Calculations on the V_Cs^{×} defect (site 3 of 3) in Pb2Cd2RbCs3 (space group Pm) (calculated in a cell of 32 atoms) with r2SCAN meta-GGA yield a net spin moment of the cell of 1 μB and a largest spin moment on one atom of 0.086 μB.